Computed values

Task: estimate the HSE06 result for a gallium vacancy near the interface of Si₃N₄ with the two polar faces of Al₀.₂₅Ga₀.₇₅N (interface 1 (Si₃N₄ against metal-polar (0001) Al₀.₂₅Ga₀.₇₅N), 3.2 Å into Al₀.₂₅Ga₀.₇₅N, bonded to 4 N) (remark: one site in one model; the defect moves or rebonds away from this site; this method missed its lab check).
Answer: isotropic Ga-69 hyperfine coupling of the atom with the most spin (charge state +2) 147.8 MHz

Task: estimate the HSE06 result for an As vacancy in the interfacial region of pseudomorphic Al₀.₂₅Ga₀.₇₅As on GaAs(001) (at a depth of 5.0 Å in the Al₀.₂₅Ga₀.₇₅As from interface 1, with 1 Al + 3 Ga as nearest neighbors) (remark: one site in one model; this method missed its lab check).
Answer: isotropic Ga-69 hyperfine coupling of the atom with the most spin (charge state 0) 1685.7 MHz

Task: estimate the HSE06 result for nitrogen vacancy near the Si₃N₄/GaN(11̄00) interface (at a depth of 0.5 Å in the GaN from interface 2, with 3 Ga + 1 Si as nearest neighbors) (remark: one site in one model; this method missed its lab check).
Answer: isotropic Ga-69 hyperfine coupling of the atom with the most spin (charge state +2) 751.5 MHz

Task: estimate the HSE06 result for an As vacancy near the interface of Al2O3 on As-terminated GaAs(001) (0.7 Å into the GaAs from interface 1, the upper As-terminated (001) face of GaAs against Al2O3, at a site bonded to 2 Al + 2 Ga) (remark: one site in one model; the defect moves or rebonds away from this site; this method missed its lab check).
Answer: isotropic Ga-69 hyperfine coupling of the atom with the most spin (charge state 0) 6.3 MHz